compound  symmetry  functional  volume per atom [Å³/atom]
Ga2PN  Pmc21, no. 26  HSE06  15
C14F8S2  P21/c, no. 14  rVV10  13